crystal & space group & method & Li-site bond length averaged over the 6 nearest neighbours [Å] \\
\hline
Li2CeYSe4 & C2/m & PBEsol & 2.815 \\
CoIn$_{2}$Li$_{3}$O$_{6}$ & C2/m & r²SCAN & 2.207 \\